PBE+D3(BJ) run on MoS3SeW (P3m1), -1.5% uniaxial strain along [0001] finished: strain energy per atom = 1.064 meV/atom, axial stress under uniaxial loading (tensile positive) = -1.141 GPa
r2SCAN meta-GGA run on Co2Ni3Si10 (Immm), +3% uniaxial strain along [100], other dimensions held finished: strain energy per atom = 10.51 meV/atom, axial stress under uniaxial loading (tensile positive) = 8.727 GPa
MACE-MPA-0+D3(BJ) (machine-learned potential) run on F4LaRb (R-3m), +1.6% biaxial strain in the (0001) plane finished: strain energy per atom = 3.433 meV/atom, ⟨σ_∥⟩ (tension positive) = 1.726 GPa
PET-MAD-S 1.6 (machine-learned potential) run on Nb4P5Ta (P-6m2), -1% biaxial strain in the (0001) plane finished: strain energy per atom = 2.741 meV/atom, ⟨σ_∥⟩ (tension positive) = -2.790 GPa